Simulation summary

compound & theory & calculated least direct gap [eV] \\
\hline
omeiite (OsAs$_2$) & PBE+D3 & 0.93 \\